Computed values

a bilayer of α-In2Se3-type In2S3 (fourfold side down) on α-In2Se3-type In2S3 (fourfold side up) midway between AcBbA BcCaB and AcBbA CaAbC stacking, at -2% biaxial strain, sites lettered from the bottom, anions in capitals | HSE06-D3(BJ) on r²SCAN+rVV10 geometries (remark: not checked against measurements; a layer's own planes slip at some shifts, so it may keep its form only by symmetry; sensitive to the layer spacing, which this method didn't relax) | interlayer sliding energy measured from the AcBbA BcCaB registry: 24.78 meV per unit cell
bilayer of α-In2Se3-type In2Te3 (fourfold side down) on α-In2Se3-type In2Te3 (fourfold side up) in AcBbA AbBcA stacking, sites lettered from the bottom, anions in capitals | HSE06-D3(BJ) on r²SCAN+rVV10 geometries (remark: not checked against measurements; a layer's own planes slip at some shifts, so it may keep its form only by symmetry; sensitive to the layer spacing, which this method didn't relax) | interlayer sliding energy measured from the AcBbA BcCaB registry: 183.51 meV per unit cell